{"formula": "organosilica glass (SiCOH) with Si:CH3 = 3:2 (model composition Si27C18O45H54)", "case": "one NO molecule, lowest-energy interstitial site of one cell, centre 2.71 Å from the nearest pristine host atom, shortest contact with the host O···H 2.61 Å", "xc": "PBE0-D3(BJ) on r²SCAN+rVV10 geometries", "remark": "not checked against measurements; the glass is a bond-switching model; the search can miss sites where the gas takes an electron or reacts", "ΔE_sol (free gas → dissolved state, negative if exothermic) [eV]": -0.23}
{"formula": "removal of H2O from gaseous Ni(CO)2(OH2) to leave Ni(CO)2", "xc": "B2GP-PLYP-D3(BJ)//ωB97X-D3(BJ)", "remark": "not checked against measurements", "BDE at 0 K [eV]": 0.79}